First-principles data

formula, space group, functional, electronic mean free path ℓ at T = 300 K calculated with r²SCAN [nm]
B2 RhAl, Pm-3m, "phonons alone in r2SCAN, at 300 K", 58.9
Cu2NiHf, Pmmn, "phonons alone in r2SCAN, at 300 K", 7.2